CCSD(T) embedded in RPA+ run on SiC, Ge migration by the interstitial mechanism, 4H, charge +2 (remark: this method missed its lab check) finished: migration barrier in the (0 0 1) plane = 2.05 eV
r²SCAN run on GeO2 (space group P42/mnm, no. 136), interstitial beryllium (Be_i) diffusion, rutile, 2+ charge state finished: migration barrier along [0 0 1] = 0.61 eV, three-dimensional diffusion barrier (upper limit) = 2.54 eV
r²SCAN run on yttrium oxide (Y2O3) (space group Ia-3, no. 206), interstitial sulfur (S_i) diffusion, bixbyite, 2- charge state (remark: In r2SCAN a form with the displaced host atom further from the guest, or the host further rearranged, lies up to 1.1 eV below the lowest compact form) finished: migration barrier in all three dimensions = 1.69 eV
r²SCAN run on hafnium oxide (HfO2) (space group Pca21, no. 29), interstitial nickel (Ni_i) diffusion, polar orthorhombic, neutral charge state finished: migration barrier along [0 0 1] = 0.94 eV, upper limit of the migration energy within the (0 1 0) plane = 1.34 eV, three-dimensional diffusion barrier (upper limit) = 2.32 eV